First-principles data

According to HSE06+D3(BJ), substitutional Br on the Te site in WMo3Se6Te2 (space group Pmm2, #25) (site fraction 1/4) (remark: doubtful: it includes the strain energy of another functional's geometry) has a ΔE_sub of 0.56 eV.
At the PBEsol level, SrZnO2 (space group Pna2_1, #33) shows a m_e* of 0.34 mₑ.
At the PBEsol level, substitutional In on the Ge site in CaB2GeO6 (space group R-3, #148) (site fraction 1/4) shows a ΔE_sub of 2.64 eV.
At the PBEsol+D3(BJ) level, SrSnO2 (space group Pmmn) (remark: doubtful: it includes the strain energy of another functional's geometry) shows a formation energy per atom of -2.09 eV per atom.
At the PBEsol level, the (110) surface of V3W (space group Fm-3m) (10.6 Å film) shows a D(E) averaged from about 0.2 eV below to about 0.2 eV above E_F of 1.266 states/eV per atom.
At the PBEsol level, a (001) film of Au4Cu2Zn3 (about 12 Å thick (on the ordered crystal's own axes)) shows a cell length a of 3.776 Å, a unit cell dimension b of 11.86 Å, a mean distance to the closest neighbouring atom of 2.632 Å and a thickness between the outermost atoms of 9.571 Å.
According to PBEsol, substitutional Ga on the Ge site (5-fold site) in La3Pd4Ge4 (space group C2/m, #12) (site fraction 1/12) has a D(E) averaged from about 0.4 eV below to about 0.4 eV above E_F of 0.655 states/eV per atom.
According to PBEsol, the (11-20) surface of Sc2PAs (space group R-3m) (9.4 Å film) has a vacuum work function of 4.34 eV.